Boltzmann equation in r2SCAN+rVV10 predicts that Al2Mg2Se5 [P-3m1] has a ratio of coherence conductivity κc to total lattice thermal conductivity κL at 300 K (BTE with the r2SCAN functional) of 1.97 %, a lattice thermal conductivity anisotropy κ_max/κ_min at 300 K (dispersion-corrected r2SCAN) of 7.8, a worst-direction phonon thermal conductivity kph at 300 K (Boltzmann transport, r2SCAN) of 1.07 W/mK, a mean fractional phonon linewidth ⟨Γ/ω⟩ at T = 300 K from vdW-corrected r²SCAN of 1.9 % and a direction-averaged lattice contribution to the thermal conductivity at 300 K from Boltzmann transport theory at the r2SCAN level of 5.93 W/mK.

Boltzmann equation in r2SCAN+rVV10 gives OTeZr [P4/nmm] a ratio of coherence conductivity κc to total lattice thermal conductivity κL at 300 K (BTE with the r2SCAN functional) of 1.00 %, a lattice thermal conductivity anisotropy κ_max/κ_min at 300 K (dispersion-corrected r2SCAN) of 6.49, a worst-direction phonon thermal conductivity kph at 300 K (Boltzmann transport, r2SCAN) of 2.09 W/mK, a mean fractional phonon linewidth ⟨Γ/ω⟩ at T = 300 K from vdW-corrected r²SCAN of 1.7 % and a direction-averaged lattice contribution to the thermal conductivity at 300 K from Boltzmann transport theory at the r2SCAN level of 9.73 W/mK.

Boltzmann equation in r2SCAN+rVV10 gives Ca2In2S4Se [P-3m1] a ratio of coherence conductivity κc to total lattice thermal conductivity κL at 300 K (BTE with the r2SCAN functional) of 1.98 %, a highest-to-lowest directional ratio of lattice thermal conductivity κl at 300 K obtained by solving the BTE with r2SCAN force constants of 4.81, a worst-direction phonon thermal conductivity kph at 300 K (Boltzmann transport, r2SCAN) of 2.05 W/mK, a ⟨Γ/ω⟩ (phonon BTE, r2SCAN, 300 K) of 1.41 % and a mean phonon thermal conductivity κph at 300 K from r2SCAN (van der Waals interactions included for layered and chain compounds) of 7.25 W/mK.

Boltzmann equation in r2SCAN predicts that AgAlCdTe3 [Cm] has a ratio of coherence conductivity κc to total lattice thermal conductivity κL at 300 K (BTE with the r2SCAN functional) of 3.00 %, a highest-to-lowest directional ratio of lattice thermal conductivity κl at 300 K obtained by solving the BTE with r2SCAN force constants of 1.29, a worst-direction phonon thermal conductivity kph at 300 K (Boltzmann transport, r2SCAN) of 1.73 W/mK, a ⟨Γ/ω⟩ (phonon BTE, r2SCAN, 300 K) of 3.00 % and a mean phonon thermal conductivity at 300 K calculated with the r2SCAN functional of 1.95 W/mK.

Boltzmann equation in r2SCAN+rVV10 predicts that In2SeTe2 [Cc] has a ratio of coherence conductivity κc to total lattice thermal conductivity κL at 300 K (BTE with the r2SCAN functional) of 3.94 %, a highest-to-lowest directional ratio of lattice thermal conductivity κl at 300 K obtained by solving the BTE with r2SCAN force constants of 1.67, a worst-direction phonon thermal conductivity kph at 300 K (Boltzmann transport, r2SCAN) of 1.33 W/mK, a ⟨Γ/ω⟩ (phonon BTE, r2SCAN, 300 K) of 1.85 % and a r²SCAN+rVV10 κl,avg at T = 300 K of 1.78 W/mK.

Boltzmann equation in r2SCAN predicts that La2MgTiO6 [P21/c] has a ratio of coherence conductivity κc to total lattice thermal conductivity κL at 300 K (BTE with the r2SCAN functional) of 12.55 %, a highest-to-lowest directional ratio of lattice thermal conductivity κl at 300 K obtained by solving the BTE with r2SCAN force constants of 1.26, a worst-direction phonon thermal conductivity kph at 300 K (Boltzmann transport, r2SCAN) of 3.84 W/mK, a ⟨Γ/ω⟩ (phonon BTE, r2SCAN, 300 K) of 2.98 % and a mean phonon thermal conductivity at 300 K calculated with the r2SCAN functional of 4.31 W/mK.

Boltzmann equation in r2SCAN predicts that B3 OZn has a ratio of coherence conductivity κc to total lattice thermal conductivity κL at 300 K (BTE with the r2SCAN functional) of 0.50 %, a highest-to-lowest directional ratio of lattice thermal conductivity κl at 300 K obtained by solving the BTE with r2SCAN force constants of 1.00, a worst-direction phonon thermal conductivity kph at 300 K (Boltzmann transport, r2SCAN) of 53.11 W/mK, a ⟨Γ/ω⟩ (phonon BTE, r2SCAN, 300 K) of 0.72 % and a direction-averaged lattice contribution to the thermal conductivity at 300 K from Boltzmann transport theory at the r2SCAN level of 53.11 W/mK. When OZn (wurtzite, P63mc) is measured, the thermal conductivity is 0.54 W/(cm K) (300 K).

Boltzmann equation in r2SCAN gives S6ScY3 [Pnnm] a ratio of coherence conductivity κc to total lattice thermal conductivity κL at 300 K (BTE with the r2SCAN functional) of 17.80 %, a highest-to-lowest directional ratio of lattice thermal conductivity κl at 300 K obtained by solving the BTE with r2SCAN force constants of 2.87, a minimum over directions of the r2SCAN lattice thermal conductivity (LTC) at 300 K of 1.31 W/mK, a ⟨Γ/ω⟩ (phonon BTE, r2SCAN, 300 K) of 1.99 % and a direction-averaged lattice contribution to the thermal conductivity at 300 K from Boltzmann transport theory at the r2SCAN level of 2.21 W/mK.

Boltzmann equation in r2SCAN predicts that hexagonal Li2O2 has a ratio of coherence conductivity κc to total lattice thermal conductivity κL at 300 K (BTE with the r2SCAN functional) of 8.07 %, a κL,max/κL,min (r2SCAN, 300 K) of 1.28, a minimum over directions of the r2SCAN lattice thermal conductivity (LTC) at 300 K of 5.70 W/mK, a mean phonon Γ/ω (r2SCAN, 300 K) of 4.0 % and a direction-averaged lattice contribution to the thermal conductivity at 300 K from Boltzmann transport theory at the r2SCAN level of 6.75 W/mK.

Boltzmann equation in r2SCAN gives chalcopyrite CuGaSe2 a ratio of coherence conductivity κc to total lattice thermal conductivity κL at 300 K (BTE with the r2SCAN functional) of 1.62 %, a highest-to-lowest directional ratio of lattice thermal conductivity κl at 300 K obtained by solving the BTE with r2SCAN force constants of 1.10, a worst-direction phonon thermal conductivity kph at 300 K (Boltzmann transport, r2SCAN) of 8.05 W/mK, a ⟨Γ/ω⟩ (phonon BTE, r2SCAN, 300 K) of 1.68 % and a direction-averaged lattice contribution to the thermal conductivity at 300 K from Boltzmann transport theory at the r2SCAN level of 8.31 W/mK.

Boltzmann equation in r2SCAN predicts that IO6ScSr [P-31c] has a ratio of coherence conductivity κc to total lattice thermal conductivity κL at 300 K (BTE with the r2SCAN functional) of 3.91 %, a highest-to-lowest directional ratio of lattice thermal conductivity κl at 300 K obtained by solving the BTE with r2SCAN force constants of 1.65, a worst-direction phonon thermal conductivity kph at 300 K (Boltzmann transport, r2SCAN) of 3.79 W/mK, a ⟨Γ/ω⟩ (phonon BTE, r2SCAN, 300 K) of 1.36 % and a mean phonon thermal conductivity at 300 K calculated with the r2SCAN functional of 5.43 W/mK.

Boltzmann equation in r2SCAN predicts that IrNa4O4 [I4/m] has a ratio of coherence conductivity κc to total lattice thermal conductivity κL at 300 K (BTE with the r2SCAN functional) of 5.99 % and a mean phonon Γ/ω (r2SCAN, 300 K) of 2.9 %.